Crystal, Method, Remark, Result
"one Ne atom on free-standing monolayer 1H-MoS2 with two S vacancies, one in each face and as close as they can be", r2SCAN+rVV10, r2SCAN+rVV10 missed its lab check on the few such cases measured; bonds of the sheet break open, potential energy at the permeation saddle point relative to infinite gas–sheet separation 6.04 eV
lone HCl molecule on free-standing monolayer 1H-MoS₂ with a hole of one ring made by removing three Mo and three S columns, RPBE-D3(0) on r2SCAN+rVV10 geometries, "r2SCAN+rVV10 missed its lab check on the few such cases measured; the empty sheet may be in a higher spin state; one such state, which may not be the lowest", "dissociative adsorption energy E_ads,diss, referenced to the gas-phase molecule -1.91 eV"